[r2SCAN] Mg1 Mo1 O6 Pt1 in P2₁/m: volume = 12 Å³/atom
[r²SCAN+rVV10] Ag2ZnSb in P4/nmm: volume = 19 Å³/atom
[r²SCAN+rVV10] S4 Zn2 Zr1 in Pnnm: volume = 20 Å³/atom
[r2SCAN] Al3 Be6 Ca2 Mg1 P9 in P6₃: volume = 17 Å³/atom